Simulation summary

TiRh2 intermetallic (Pnma), (010) face, 8.2 Å film by DFT-LDA -> work function 4.50 eV
CaYAgS3 (C2/m), Te substituting for S (next to 4 Ag and 2 Y), 1 in 18 by HSE06 hybrid DFT (remark: doubtful: it includes the strain energy of another functional's geometry) -> substitution energy 1.13 eV
Cu2HgSiS2TeSe (P1) by DFT (PBEsol) (remark: doubtful: the gap is so narrow that the bands may be crossed or inverted) -> calculated band gap 0.13 eV
Sc6SiSe5, (010)-oriented film, about 12 Å thick ({110} on the underlying cubic axes), with Fe for the outermost Sc by MS-PBEl -> work function 4.71 eV
NbW3Mo6 intermetallic (P21/m), (010) face, 8.9 Å film by HSEsol -> work function 4.77 eV
RhCoZnSn intermetallic (F-43m), (110) face, 6.4 Å film by SevenNet-0 (machine-learned potential) -> surface energy 1.19 J/m2
Ca2YGa6 intermetallic, (10-10)-oriented film, about 13 Å thick ({11-20} on the underlying hexagonal axes), with Sr for the outermost Ca by r2SCAN meta-GGA -> work function 3.68 eV
CaAu2In2 intermetallic, (100)-oriented film, about 9 Å thick (on the ordered crystal's own axes), with Sn for the outermost In by WC -> work function 3.94 eV